At the DFT (r2SCAN) level, a Zn atom (bonded to 5 O; 3.17 Å from the defect) at an O vacancy holding one H (charge +1; as H on metal; the missing O was bonded to 1 In and 3 Zn; nearest metals Zn at 1.7 Å, Zn at 2.2 Å, In at 2.2 Å, Zn at 2.5 Å and Zn at 3.2 Å) in amorphous In-Zn-O with In:Zn = 1:3 (remark: such values missed their lab check; a learned potential made the glass) shows an electric quadrupole interaction constant C_Q(⁶⁷Zn) of 16.8 MHz and an EFG asymmetry parameter η of 0.33.

According to HSE06 on r2SCAN geometries, an In atom (bonded to 6 O; to 7 O without the defect; 2.05 Å from the defect) at an O vacancy (charge +2; the missing O was bonded to 3 In and 1 Ga; nearest metals In at 2.0 Å, In at 2.1 Å, Ga at 2.3 Å, In at 2.5 Å and Ga at 3.3 Å) in amorphous In-Ga-O with In:Ga = 1:1 (remark: such values missed their lab check, which had only other elements; a learned potential made the glass) has a ¹¹⁵In NQCC (C_Q) of 155 MHz.